First-principles data

| Crystal | Space group | System | Method | Density of states within about 0.2 eV of the Fermi level [states/eV per atom] |
|---|---|---|---|---|
| CoNi2Si6 | P-3m1, trigonal | shear strain of +4.5% between the [1-100] and [0001] directions | rVV10 | 0.225 |